Calculated properties

Task: estimate the DFT-HSE06 result for Fr2ZnF4 [I4/mmm].
Answer: volume 20.5 Å³ per atom

Q: What does MACE-MPA-0 (machine-learned potential) give for LaYBi2 [R-3m]?
A: The elastic constant C44 is 40.87 GPa, the Poisson's ratio (Hill average) is 0.253, the longitudinal speed of sound in a polycrystal is 3.357 km/s, the transverse speed of sound in a polycrystal is 1.930 km/s and the elastic Debye temperature is 196.2 K.

Q: What does v2-sregTM give for barium nickelate (BaNiO3) [P63mc]?
A: The calculated band gap is 1.44 eV.

Task: estimate the DFT-PBEsol result for Ta3IrGa5 [P-62m].
Answer: density of states within about 0.2 eV of the Fermi level 0.685 states/eV per atom